HfTiN (1 0 0) surface (Cmmm, No. 65), 10.4 Å thick layer; PET-OMat-S (machine-learned potential); E_surf 1.92 J m⁻²